Calculated properties

Q: What does r2SCAN give for AlGa2Ir2FeTi3 (space group Amm2, No. 38)?
A: The shortest Fe–Al bond length is 2.44 Å, the shortest Fe–Ga bond length is 2.45 Å, the shortest Ir–Al bond length is 2.53 Å and the shortest Ti–Fe bond length is 2.67 Å.

Task: estimate the r2SCAN result for PaLi5S5 (space group C2/m, No. 12).
Answer: shortest Li–S bond length 2.43 Å and shortest Pa–S bond length 2.60 Å

Task: estimate the r2SCAN result for Pu3ZnBa4O12 (space group P-1, No. 2).
Answer: shortest Pu–O bond length 2.05 Å, shortest Zn–O bond length 2.07 Å and shortest Ba–O bond length 2.78 Å

Task: estimate the r2SCAN result for Ta10Ge6B (space group P-31m, No. 162).
Answer: shortest Ta–B bond length 2.28 Å, shortest Ta–Ge bond length 2.65 Å and Ta–Ta nearest-neighbor distance 2.65 Å

Q: What does r2SCAN give for InMg2N (space group R-3m, No. 166)?
A: The shortest Mg–N bond length is 2.12 Å and the In–In nearest-neighbor distance is 3.22 Å.

Task: estimate the r²SCAN+rVV10 result for K4Na3AgCl8 (space group R-3m).
Answer: shortest Ag–Cl bond length 2.82 Å, shortest Na–Cl bond length 2.83 Å and shortest K–Cl bond length 3.06 Å

Task: estimate the r2SCAN result for InZn2Ca4 (space group R-3m, No. 166).
Answer: shortest Ca–Zn bond length 3.14 Å and shortest Ca–In bond length 3.25 Å

Q: What does r2SCAN give for In2Sc2Y2O (space group I4/mmm, No. 139)?
A: The shortest Sc–O bond length is 2.21 Å, the shortest Y–O bond length is 2.62 Å and the shortest Sc–In bond length is 3.07 Å.

Q: What does r2SCAN give for Mn2Pd9Cu (space group P4/mmm)?
A: The shortest Pd–Cu bond length is 2.72 Å, the Pd–Pd nearest-neighbor distance is 2.72 Å and the shortest Mn–Pd bond length is 2.75 Å.

Task: estimate the r2SCAN result for Ir2HfSi (space group Cmcm).
Answer: shortest Ir–Si bond length 2.43 Å and shortest Hf–Si bond length 2.72 Å

Task: estimate the r²SCAN+rVV10 result for C18H12BeN2O2S2 (space group Aea2, No. 41).
Answer: shortest H–C bond length 1.08 Å, shortest C–O bond length 1.31 Å, shortest N–C bond length 1.33 Å, C–C nearest-neighbor distance 1.36 Å, shortest Be–O bond length 1.58 Å and shortest C–S bond length 1.72 Å

Q: What does r2SCAN give for Zn7Au3Ag2 (space group P2/m, No. 10)?
A: The shortest Au–Zn bond length is 2.58 Å, the shortest Ag–Zn bond length is 2.59 Å and the Zn–Zn nearest-neighbor distance is 2.63 Å.